Computed values

At the LC-ωPBE-D3(BJ)/SMD//B3LYP-D4 level, the aqueous cleavage of the Ga-O bond of [Ga(OH)3-OSi(OH)3]⁻ (a cluster model of a silicate of Ga) by HCl (3 further explicit waters, etchant at 1 mol/L, its parts already together, a path on which the metal first binds the new group) (remark: this method missed its lab check; includes the metal's uptake of water; the metal may hold too few waters; forms with a further bridge, which can be much lower, were left out) shows a relative Gibbs energy of the pre-reactive complex (25 °C, separated reactants as zero) of -33.3 kJ/mol, a G(intermediate) − G(separated reactants) at 25 °C (bond intact, new non-aqua ligand on the metal) of -46.1 kJ/mol, a relative Gibbs energy of TS2 (Ga-O cleavage and H transfer, 25 °C, separated reactants = 0) of -0.7 kJ/mol and a ΔG_PC relative to isolated reactants (T = 25 °C) of -33.2 kJ/mol.